Relaxed structures from a DFT study of W on C's site at the 30° Shockley partial in C (Fd-3m)

They can include metastable forms and reference structures, such as a clean host or a free molecule. Learned potentials proposed many of the starting structures, and made any amorphous part.

The defect in the dipole's cell (C575W, charge -1, net moment 1 μB), relaxed in r2SCAN:
576
Lattice="13.4648 -12.3769 0.6472 12.7765 12.3769 -0.4994 0 0 10.0687" pbc="T T T"
C 7.851 5.9 -0.192
C 10.814 3.846 -0.063
C 16.621 4.383 -0.069
C 12.254 5.906 -0.06
C 16.609 5.915 -0.081
C 9.328 6.406 -0.134
C 13.708 6.421 -0.052
C 18.053 6.437 -0.12
C 9.338 7.943 -0.129
C 10.81 8.478 -0.058
C 9.403 1.78 -0.026
C 13.78 1.799 0.013
C 10.85 2.306 -0.02
C 15.216 2.319 -0.007
C 15.182 3.86 -0.041
C 12.267 4.365 -0.048
C 13.715 7.961 -0.039
C 15.166 8.472 -0.045
C 10.845 10.026 -0.014
C 15.191 10.011 -0.01
C 12.331 10.548 0.017
C 8.116 -0.292 0.134
C 12.401 -0.262 0.085
C 9.509 0.237 0.076
C 13.835 0.256 0.067
C 8.141 -1.85 0.208
C 6.733 -3.935 0.318
C 19.824 -3.875 0.349
C 6.733 -2.451 0.306
C 19.81 -2.32 0.308
C 5.277 -4.424 0.379
C 21.289 -1.882 0.449
C 3.849 -1.858 0.468
C 21.378 -0.384 0.544
C 3.886 -0.281 0.559
C 2.508 0.251 0.621
C 25.905 -0.257 0.74
C 2.628 1.814 0.742
C 24.495 0.274 0.776
C 4.127 2.313 0.802
C 4.156 3.856 0.861
C 21.674 2.402 1.029
C 21.679 3.925 1.018
C 5.637 4.347 0.971
C 7.109 6.421 1.028
C 20.266 1.881 1.097
C 8.606 3.836 1.132
C 18.79 4.412 1.122
C 18.781 5.934 1.116
C 6.025 -0.435 1.202
C 20.336 0.374 1.214
C 7.182 1.742 1.153
C 8.638 2.291 1.183
C 17.386 2.337 1.211
C 13.004 3.852 1.222
C 17.355 3.877 1.178
C 10.07 4.358 1.171
C 14.45 4.37 1.215
C 10.06 5.901 1.154
C 14.436 5.908 1.204
C 11.523 6.421 1.19
C 15.883 6.424 1.187
C 11.532 7.968 1.205
C 15.886 7.956 1.195
C 12.996 8.481 1.227
C 14.584 -0.257 1.333
C 18.963 -0.226 1.334
C 11.661 0.251 1.333
C 16.019 0.264 1.309
C 11.596 1.793 1.265
C 15.957 1.809 1.253
C 13.039 2.312 1.258
C 13.03 10.026 1.269
C 14.49 10.539 1.275
C 11.745 -10.535 1.399
C 13.202 -10.022 1.395
C 13.237 -8.48 1.437
C 14.698 -7.975 1.449
C 13.234 -3.857 1.442
C 13.202 -2.317 1.407
C 10.288 -1.813 1.419
C 14.645 -1.8 1.397
C 10.229 -0.272 1.36
C 7.347 0.203 1.351
C 10.348 -7.951 1.484
C 10.352 -6.42 1.489
C 14.709 -6.431 1.466
C 11.799 -5.907 1.466
C 16.17 -5.926 1.493
C 11.788 -4.371 1.454
C 16.161 -4.377 1.48
C 8.885 -3.877 1.501
C 17.619 -3.866 1.514
C 8.86 -2.341 1.467
C 17.594 -2.311 1.464
C 19.05 -1.786 1.491
C 19.106 -6.471 1.61
C 7.453 -5.927 1.57
C 7.448 -4.41 1.562
C 6.007 -1.906 1.552
C 20.57 -4.406 1.661
C 4.554 -3.913 1.66
C 22.077 -3.931 1.742
C 4.57 -2.39 1.673
C 21.999 -2.427 1.755
C 4.738 0.213 1.793
C 23.642 -1.79 1.899
C 1.788 -0.269 1.862
C 0.374 0.263 1.897
C 23.884 -0.253 1.997
C 4.863 1.763 2.057
C 22.345 1.946 2.283
C 6.383 2.243 2.3
C 6.381 3.816 2.281
C 7.855 4.346 2.349
C 20.956 4.435 2.309
C 7.85 5.906 2.329
C 19.519 2.415 2.381
C 19.509 3.924 2.362
C 16.624 4.382 2.446
C 16.61 5.915 2.434
C 9.324 6.419 2.392
C 18.055 6.436 2.394
C 9.333 7.968 2.399
W 21.966 -0.148 2.455
C 18.159 0.287 2.541
C 9.395 1.779 2.493
C 13.783 1.799 2.528
C 18.11 1.841 2.468
C 10.847 2.305 2.498
C 15.219 2.319 2.507
C 10.812 3.846 2.455
C 15.184 3.859 2.474
C 12.266 4.365 2.468
C 12.254 5.907 2.456
C 13.709 6.422 2.464
C 13.716 7.964 2.477
C 10.805 8.488 2.46
C 15.171 8.475 2.471
C 10.842 10.041 2.512
C 15.203 10.016 2.505
C 12.325 10.552 2.548
C 13.912 -10.546 2.635
C 12.409 -0.261 2.6
C 16.749 -0.245 2.583
C 9.47 0.239 2.606
C 13.842 0.256 2.581
C 11.023 -9.998 2.703
C 15.383 -10.035 2.656
C 11.07 -8.461 2.724
C 15.42 -8.494 2.707
C 12.519 -7.955 2.708
C 12.528 -6.419 2.72
C 13.981 -5.911 2.72
C 9.616 -4.381 2.747
C 13.97 -4.37 2.71
C 11.056 -3.86 2.713
C 15.423 -3.858 2.719
C 11.026 -2.322 2.679
C 15.39 -2.315 2.679
C 8.118 -1.832 2.729
C 12.463 -1.803 2.654
C 16.837 -1.792 2.681
C 8.025 -0.3 2.661
C 16.892 -7.996 2.753
C 8.179 -6.428 2.805
C 16.901 -6.449 2.77
C 9.626 -5.91 2.761
C 18.365 -5.947 2.832
C 18.357 -4.398 2.813
C 6.714 -3.893 2.838
C 6.7 -2.35 2.826
C 19.799 -2.337 2.834
C 5.274 -4.416 2.895
C 19.807 -3.887 2.873
C 21.25 -2.005 2.942
C 3.884 -1.857 2.982
C 3.991 -0.301 3.064
C 2.554 0.247 3.122
C 25.889 -0.254 3.298
C 24.476 0.288 3.318
C 2.639 1.811 3.254
C 4.132 2.307 3.315
C 4.16 3.855 3.375
C 5.64 4.349 3.488
C 20.21 1.984 3.644
C 21.656 2.465 3.561
C 8.602 3.834 3.65
C 21.671 3.96 3.564
C 18.785 4.418 3.649
C 18.779 5.937 3.636
C 7.113 6.432 3.551
C 20.158 0.535 3.713
C 7.16 1.735 3.679
C 8.632 2.285 3.702
C 17.378 2.342 3.734
C 13.004 3.853 3.738
C 17.351 3.881 3.7
C 10.069 4.357 3.688
C 14.45 4.37 3.731
C 10.059 5.904 3.672
C 14.436 5.908 3.72
C 11.523 6.422 3.706
C 15.882 6.423 3.703
C 11.531 7.969 3.72
C 15.884 7.954 3.712
C 12.997 8.48 3.743
C 18.886 -0.184 3.815
C 11.664 0.251 3.841
C 16.01 0.266 3.833
C 11.598 1.793 3.779
C 15.952 1.811 3.774
C 13.04 2.312 3.773
C 13.034 10.024 3.784
C 14.495 10.538 3.79
C 11.746 -10.52 3.916
C 13.204 -10.016 3.913
C 13.201 -2.316 3.925
C 10.29 -1.813 3.93
C 14.643 -1.8 3.916
C 10.236 -0.27 3.867
C 14.58 -0.256 3.856
C 7.271 0.201 3.935
C 13.239 -8.474 3.954
C 14.7 -7.97 3.967
C 10.349 -7.935 4.006
C 10.354 -6.411 4.009
C 14.71 -6.427 3.984
C 11.801 -5.902 3.984
C 16.172 -5.921 4.011
C 11.789 -4.368 3.972
C 16.164 -4.372 4
C 8.885 -3.876 4.012
C 13.234 -3.855 3.96
C 17.626 -3.856 4.035
C 8.862 -2.341 3.978
C 17.6 -2.299 3.988
C 19.063 -1.748 4.007
C 19.11 -6.465 4.128
C 7.453 -5.925 4.08
C 7.448 -4.409 4.069
C 20.578 -4.384 4.186
C 4.55 -3.916 4.181
C 4.56 -2.398 4.208
C 5.982 -1.903 4.162
C 21.191 -0.105 4.205
C 22.065 -3.887 4.292
C 22.057 -2.339 4.305
C 23.567 -1.804 4.41
C 1.802 -0.27 4.371
C 4.659 0.219 4.376
C 0.388 0.263 4.407
C 5.97 -0.432 4.524
C 23.694 -0.224 4.57
C 4.842 1.773 4.586
C 22.324 0.458 4.815
C 22.378 1.953 4.798
C 6.377 2.255 4.821
C 6.379 3.82 4.799
C 20.95 4.455 4.842
C 7.852 5.908 4.845
C 19.508 2.425 4.931
C 19.502 3.94 4.908
C 7.856 4.348 4.866
C 9.326 6.42 4.909
C 18.051 6.439 4.913
C 9.335 7.969 4.919
C 9.403 1.78 5.007
C 13.778 1.8 5.046
C 18.103 1.849 5.001
C 10.85 2.306 5.013
C 15.213 2.321 5.026
C 10.814 3.846 4.97
C 15.181 3.861 4.992
C 12.267 4.365 4.985
C 16.619 4.385 4.965
C 12.254 5.907 4.973
C 16.608 5.917 4.952
C 13.708 6.421 4.981
C 13.715 7.961 4.993
C 10.808 8.486 4.974
C 15.166 8.471 4.988
C 10.838 10.035 5.02
C 15.191 10.011 5.024
C 13.919 -10.544 5.149
C 12.401 -0.261 5.118
C 16.748 -0.241 5.115
C 9.51 0.237 5.109
C 13.834 0.257 5.1
C 18.165 0.297 5.074
C 12.322 10.549 5.054
C 11.051 -9.975 5.219
C 15.389 -10.035 5.171
C 15.424 -8.492 5.222
C 11.075 -8.448 5.243
C 12.524 -7.951 5.226
C 12.53 -6.416 5.238
C 13.982 -5.909 5.238
C 13.971 -4.369 5.228
C 11.055 -3.858 5.231
C 15.423 -3.857 5.237
C 11.024 -2.321 5.197
C 15.389 -2.313 5.198
C 8.141 -1.851 5.242
C 12.459 -1.803 5.172
C 16.837 -1.789 5.203
C 8.117 -0.292 5.168
C 16.897 -7.992 5.269
C 8.175 -6.411 5.332
C 16.908 -6.44 5.287
C 9.624 -5.903 5.282
C 18.378 -5.931 5.35
C 9.614 -4.376 5.266
C 18.375 -4.365 5.332
C 6.733 -2.451 5.34
C 5.276 -4.424 5.412
C 6.733 -3.935 5.351
C 19.85 -3.835 5.396
C 19.849 -2.248 5.375
C 3.85 -1.858 5.502
C 21.373 -1.764 5.599
C 3.887 -0.281 5.594
C 2.509 0.251 5.657
C 25.887 -0.259 5.794
C 24.476 0.278 5.834
C 2.63 1.816 5.776
C 4.129 2.315 5.837
C 4.159 3.86 5.895
C 21.546 -0.184 6.033
C 5.641 4.353 6.006
C 21.671 2.439 6.079
C 21.677 3.949 6.079
C 7.117 6.436 6.065
C 6.026 -0.435 6.235
C 7.183 1.742 6.186
C 20.232 1.936 6.18
C 8.639 2.29 6.217
C 8.607 3.835 6.165
C 17.345 3.889 6.22
C 10.071 4.357 6.204
C 14.449 4.37 6.249
C 18.777 4.44 6.17
C 10.061 5.901 6.187
C 14.436 5.908 6.237
C 18.774 5.95 6.158
C 11.524 6.421 6.222
C 15.882 6.424 6.221
C 11.533 7.966 6.237
C 15.886 7.956 6.228
C 11.596 1.792 6.299
C 15.945 1.814 6.293
C 13.038 2.312 6.292
C 17.368 2.349 6.254
C 13.003 3.853 6.256
C 12.997 8.479 6.26
C 13.03 10.022 6.302
C 14.49 10.537 6.308
C 11.759 -10.524 6.434
C 13.212 -10.02 6.429
C 13.2 -2.316 6.443
C 14.641 -1.8 6.434
C 10.229 -0.271 6.395
C 14.574 -0.255 6.373
C 18.897 -0.206 6.361
C 7.347 0.203 6.385
C 11.661 0.251 6.367
C 15.998 0.267 6.352
C 13.242 -8.476 6.471
C 14.702 -7.971 6.484
C 10.352 -7.937 6.525
C 10.354 -6.411 6.528
C 14.712 -6.427 6.501
C 11.801 -5.903 6.502
C 16.174 -5.92 6.528
C 11.788 -4.368 6.49
C 16.165 -4.372 6.516
C 8.885 -3.873 6.537
C 13.233 -3.855 6.477
C 8.861 -2.34 6.502
C 17.596 -2.302 6.505
C 10.288 -1.812 6.454
C 19.056 -1.752 6.534
C 20.224 0.449 6.549
C 19.114 -6.459 6.644
C 7.45 -5.917 6.611
C 7.446 -4.404 6.6
C 17.627 -3.852 6.551
C 6.007 -1.905 6.586
C 20.591 -4.374 6.7
C 4.554 -3.912 6.694
C 4.571 -2.39 6.706
C 22.077 -3.884 6.807
C 4.74 0.213 6.827
C 22.114 -2.337 6.857
C 23.61 -1.822 6.938
C 1.789 -0.271 6.895
C 0.374 0.259 6.931
C 23.755 -0.249 7.076
C 4.864 1.763 7.091
C 22.383 0.298 7.188
C 22.397 1.881 7.272
C 6.384 2.243 7.334
C 6.382 3.816 7.314
C 19.507 2.464 7.422
C 19.499 3.953 7.409
C 7.856 4.345 7.381
C 20.957 4.446 7.352
C 7.853 5.904 7.36
C 9.327 6.413 7.422
C 18.051 6.445 7.434
C 9.338 7.958 7.432
C 9.395 1.778 7.527
C 18.098 1.853 7.509
C 10.847 2.304 7.532
C 15.213 2.321 7.546
C 10.813 3.843 7.488
C 15.181 3.862 7.512
C 12.267 4.364 7.502
C 16.619 4.387 7.485
C 12.255 5.906 7.49
C 16.608 5.92 7.471
C 13.71 6.421 7.498
C 13.718 7.962 7.51
C 10.812 8.478 7.494
C 15.172 8.474 7.505
C 10.85 10.024 7.545
C 15.204 10.015 7.538
C 12.406 -0.26 7.637
C 16.731 -0.243 7.629
C 9.47 0.239 7.64
C 13.837 0.257 7.619
C 18.127 0.286 7.58
C 13.779 1.8 7.565
C 12.326 10.543 7.577
C 13.917 -10.547 7.669
C 11.056 -10.001 7.727
C 15.387 -10.035 7.691
C 15.423 -8.492 7.741
C 12.523 -7.958 7.743
C 13.969 -4.371 7.744
C 11.056 -3.859 7.749
C 11.026 -2.321 7.714
C 15.387 -2.316 7.714
C 12.461 -1.803 7.69
C 16.832 -1.792 7.719
C 8.025 -0.3 7.696
C 11.073 -8.462 7.759
C 16.897 -7.992 7.787
C 8.179 -6.42 7.847
C 12.528 -6.42 7.755
C 16.907 -6.44 7.804
C 9.627 -5.906 7.799
C 13.981 -5.912 7.755
C 9.616 -4.378 7.784
C 18.375 -4.37 7.846
C 15.422 -3.858 7.753
C 8.118 -1.831 7.764
C 18.378 -5.933 7.865
C 5.272 -4.411 7.933
C 6.713 -3.889 7.874
C 19.852 -3.846 7.907
C 6.699 -2.348 7.862
C 19.854 -2.272 7.882
C 3.885 -1.858 8.015
C 21.399 -1.797 8.097
C 3.993 -0.301 8.096
C 2.558 0.245 8.154
C 20.282 0.435 8.219
C 25.883 -0.263 8.318
C 21.613 -0.222 8.341
C 2.641 1.81 8.287
C 4.133 2.306 8.349
C 24.471 0.263 8.356
C 4.161 3.855 8.409
C 5.64 4.348 8.52
C 20.26 1.911 8.597
C 21.683 2.404 8.562
C 21.686 3.927 8.58
C 7.114 6.426 8.579
C 7.16 1.734 8.713
C 8.631 2.284 8.736
C 8.602 3.831 8.683
C 17.351 3.882 8.737
C 10.07 4.352 8.72
C 18.785 4.424 8.686
C 10.062 5.894 8.703
C 18.778 5.942 8.676
C 11.525 6.418 8.741
C 15.881 6.424 8.74
C 15.883 7.955 8.748
C 18.975 -0.212 8.806
C 11.597 1.793 8.815
C 15.952 1.811 8.812
C 13.038 2.312 8.809
C 17.379 2.341 8.771
C 13.004 3.853 8.774
C 14.449 4.37 8.767
C 14.435 5.908 8.756
C 11.536 7.963 8.755
C 13 8.477 8.777
C 13.037 10.02 8.817
C 14.497 10.537 8.821
C 13.208 -10.025 8.947
C 10.235 -0.27 8.903
C 14.579 -0.257 8.895
C 11.663 0.251 8.877
C 16.01 0.265 8.873
C 11.754 -10.539 8.952
C 13.238 -8.481 8.989
C 14.7 -7.973 9.001
C 10.352 -7.948 9.037
C 10.354 -6.417 9.043
C 14.71 -6.43 9.017
C 11.8 -5.907 9.019
C 16.173 -5.922 9.044
C 11.788 -4.37 9.007
C 16.164 -4.374 9.031
C 8.885 -3.875 9.047
C 13.233 -3.857 8.994
C 8.862 -2.341 9.013
C 13.2 -2.317 8.96
C 17.599 -2.302 9.013
C 10.29 -1.813 8.966
C 14.642 -1.801 8.952
C 19.066 -1.765 9.033
C 7.271 0.201 8.97
C 7.452 -5.922 9.116
C 7.447 -4.407 9.105
C 17.626 -3.857 9.064
C 19.111 -6.466 9.159
C 20.582 -4.392 9.213
C 4.549 -3.915 9.218
C 4.56 -2.397 9.244
C 5.981 -1.902 9.197
C 22.071 -3.907 9.31
C 22.087 -2.375 9.342
C 1.806 -0.271 9.397
C 4.659 0.219 9.411
C 0.395 0.259 9.431
C 23.595 -1.831 9.456
C 5.97 -0.432 9.56
C 23.715 -0.262 9.586
C 22.287 0.258 9.624
C 4.842 1.772 9.62
C 22.362 1.839 9.782
C 6.378 3.818 9.833
C 6.376 2.254 9.854
C 19.545 2.364 9.923
C 19.521 3.905 9.913
C 7.854 4.344 9.899
C 20.96 4.432 9.858
C 18.13 1.83 10.019
C 16.781 -0.248 10.135
C 18.232 0.289 10.088
C 13.92 -10.548 10.182
C 11.037 -10.023 10.241
C 15.388 -10.037 10.206
C 11.023 -2.322 10.231
C 15.392 -2.314 10.229
C 12.459 -1.804 10.207
C 16.843 -1.793 10.232
C 11.063 -8.476 10.274
C 15.422 -8.495 10.256
C 12.517 -7.966 10.259
C 16.894 -7.997 10.303
C 12.525 -6.424 10.271
C 16.904 -6.447 10.32
C 9.625 -5.909 10.313
C 13.98 -5.914 10.271
C 9.614 -4.379 10.3
C 13.969 -4.372 10.261
C 11.054 -3.86 10.265
C 15.423 -3.859 10.269
C 8.178 -6.424 10.356
C 18.37 -5.944 10.381
C 18.363 -4.388 10.361
